## amorphous In-Zn oxide (In:Zn = 1:5), Zn atom (bonded to 4 O at 1.90 to 2.00 Å), defect-free, quenched sample 1
LAK on r²SCAN geometries results
remark: such values missed their lab check; a learned potential made the glass
electric quadrupole interaction constant C_Q(⁶⁷Zn): -15.9 MHz